Formula & Method & Remark & log10 of the high-pressure-limit rate constant in s⁻¹ at 200 °C & log10 of the high-pressure-limit rate constant in s⁻¹ at 300 °C & log10 of the high-pressure-limit rate constant in s⁻¹ at 400 °C \\
\hline
gas-phase reaction GaEt → GaH + C2H4 & transition-state theory on r2SCAN-D4//PBE0-D3(BJ) & not checked against measurements; the saddle lies below the separated products & 2.7 & 5.1 & 6.7 \\
gas-phase reaction AlH2(nPr) → AlH3 + propene & transition-state theory on r2SCAN-D4//PBE0-D3(BJ) & not checked against measurements; the saddle lies below the separated products & 2.8 & 4.5 & 5.8 \\
gas-phase reaction SiH3(tBu) → SiH2 + isobutane & transition-state theory on PBE0-D3(BJ) & not checked against measurements & -16.5 & -11.2 & -7.5 \\
gas-phase reaction Ta(iBu)Cl4 → TaHCl4 + Me2C=CH2 & transition-state theory on PBE0-D3(BJ) & not checked against measurements; the saddle lies below the separated products & 2.9 & 4.6 & 5.9 \\
gas-phase reaction ReO3(OiPr) → ReO3H + Me2CO & transition-state theory on ωB97M(2)//PBE0-D3(BJ) & not checked against measurements & -10.2 & -6.1 & -3.3 \\
gas-phase reaction InH2(tBu) → InH3 + Me2C=CH2 & transition-state theory on CCSD(T)//PBE0-D3(BJ) & not checked against measurements & -4.5 & -1.5 & 0.7 \\
the gas-phase reaction Hf(NMe2)(OMe)3 → HfH(OMe)3 + MeN=CH2 & transition-state theory on CCSD(T)//PBE0-D3(BJ) & not checked against measurements; the saddle lies below the separated products & -7.7 & -4.2 & -1.7 \\
the gas-phase reaction Zr(NMe2)3(OEt) → ZrH(NMe2)3 + MeCHO & transition-state theory on r2SCAN-D4//PBE0-D3(BJ) & not checked against measurements; the saddle lies below the separated products & -10.5 & -6.4 & -3.5 \\
gas-phase reaction AsH2(NMe2) → AsH3 + MeN=CH2 & transition-state theory on CCSD(T)//PBE0-D3(BJ) & not checked against measurements & -24.3 & -17.7 & -13.1 \\
gas-phase reaction BiH2(NMe2) → BiH3 + MeN=CH2 & transition-state theory on r2SCAN-D4//PBE0-D3(BJ) & not checked against measurements & -14.2 & -9.4 & -6.0 \\
gas-phase reaction SnH3(NiPr2) → SnH4 + iPrN=CMe2 & transition-state theory on ωB97M-V//PBE0-D3(BJ) & not checked against measurements & -13.5 & -8.8 & -5.4 \\
gas-phase reaction Mg(OiPr)2 → Mg(OH)(OiPr) + propene & transition-state theory on PBE0-D3(BJ) & not checked against measurements & -14.9 & -9.9 & -6.4 \\
the gas-phase reaction Ge(iBu)Cl3 → GeHCl3 + Me2C=CH2 & transition-state theory on CCSD(T)//PBE0-D3(BJ) & not checked against measurements & -22.0 & -15.9 & -11.5 \\
gas-phase reaction SiH3(OPh) → SiH2 + phenol & transition-state theory on ωB97M(2)//PBE0-D3(BJ) & not checked against measurements & -22.9 & -16.5 & -11.9 \\
the gas-phase reaction AlH2(NiPr2) → AlH3 + iPrN=CMe2 & transition-state theory on ωB97M(2)//PBE0-D3(BJ) & not checked against measurements; the saddle lies below the separated products & -1.5 & 1.1 & 2.9 \\
gas-phase reaction AlH2(NEt2) → AlH + HNEt2 & transition-state theory on CCSD(T)//PBE0-D3(BJ) & not checked against measurements & -16.8 & -11.5 & -7.8 \\
gas-phase reaction SnMe3Et → SnHMe3 + C2H4 & transition-state theory on ωB97M(2)//PBE0-D3(BJ) & not checked against measurements & -24.6 & -17.9 & -13.3 \\
gas-phase reaction SiF3(NEt2) → SiF3(NHEt) + C2H4 & transition-state theory on PBE0-D3(BJ) & not checked against measurements & -20.2 & -14.3 & -10.1 \\
gas-phase reaction La(NMe2)3 → LaH(NMe2)2 + MeN=CH2 & transition-state theory on PBE0-D3(BJ) & not checked against measurements; the saddle lies below the separated products & -2.7 & 1.2 & 3.9 \\
gas-phase reaction Si(NMe2)3(NEtMe) → Si(NHMe)(NMe2)3 + C2H4 & transition-state theory on PBE0-D3(BJ) & not checked against measurements & -18.2 & -12.7 & -8.8 \\
the gas-phase reaction Ba(OEt)2 → Ba(OH)(OEt) + C2H4 & transition-state theory on r2SCAN-D4//PBE0-D3(BJ) & not checked against measurements & -13.6 & -8.8 & -5.5 \\
gas-phase reaction SiCl3(NHtBu) → SiCl3(NH2) + Me2C=CH2 & transition-state theory on CCSD(T)//PBE0-D3(BJ) & not checked against measurements & -17.3 & -11.8 & -8.0 \\
gas-phase reaction GaMe2(OEt) → GaHMe2 + MeCHO & transition-state theory on r2SCAN-D4//PBE0-D3(BJ) & not checked against measurements; the saddle lies below the separated products & 0.0 & 2.3 & 4.0 \\
gas-phase reaction GaH2(NHtBu) → GaH + tBuNH2 & transition-state theory on CCSD(T)//PBE0-D3(BJ) & not checked against measurements & -13.1 & -8.5 & -5.2 \\
gas-phase reaction Ti(NEt2)4 → Ti(NHEt)(NEt2)3 + C2H4 & transition-state theory on ωB97M(2)//PBE0-D3(BJ) & not checked against measurements & -16.1 & -11.0 & -7.4 \\
the gas-phase reaction BH2(OH) → BH + H2O & transition-state theory on ωB97M(2)//PBE0-D3(BJ) & not checked against measurements; the saddle lies below the separated products & -39.2 & -29.9 & -23.3 \\
gas-phase reaction InCl2(NEtMe) → InCl2(NHMe) + C2H4 & transition-state theory on r2SCAN-D4//ωB97M-V & not checked against measurements & -13.5 & -8.8 & -5.5 \\
the gas-phase reaction SnH3I → SnH2 + HI & transition-state theory on PBE0-D3(BJ) & not checked against measurements; the saddle lies below the separated products & -4.6 & -1.4 & 0.9 \\
the gas-phase reaction TiCp(OtBu)3 → TiCp(OH)(OtBu)2 + Me2C=CH2 & transition-state theory on r2SCAN-D4//PBE0-D3(BJ) & not checked against measurements & -9.5 & -5.4 & -2.5 \\
the gas-phase reaction BiH2(NMe2) → BiH + HNMe2 & transition-state theory on r2SCAN-D4//PBE0-D3(BJ) & not checked against measurements; the products need a change of spin & -0.8 & 1.6 & 3.3 \\
the gas-phase reaction SiH3(OEt) → SiH2 + EtOH & transition-state theory on r2SCAN-D4//PBE0-D3(BJ) & not checked against measurements; the saddle lies below the separated products & -19.8 & -14.0 & -9.8 \\
gas-phase reaction GeCl3(OEt) → GeHCl3 + MeCHO & transition-state theory on ωB97M-V//PBE0-D3(BJ) & not checked against measurements & -16.8 & -11.5 & -7.7 \\